Calculations on Co3MnTe4 in P-43m with r²SCAN yield a states at the Fermi level per eV per atom of its element (Co 3d) of 0.29, a states at the Fermi level per eV per atom of its element (Mn 3d) of 0.034, a states at the Fermi level per eV per atom of its element (Te 5s) of 0.002 and a states at the Fermi level per eV per atom of its element (Te 5p) of 0.048.
Calculations on hexagonal Sc3PdPt2Ga3 intermetallic in P-62m with r²SCAN yield an interband ε2 (0.5 eV) of 22, an interband ε2 (0.75 eV) of 24, an interband ε2 (1 eV) of 19, an interband ε2 (1.25 eV) of 26, an interband ε2 (1.5 eV) of 23 and an interband ε2 (2 eV) of 25.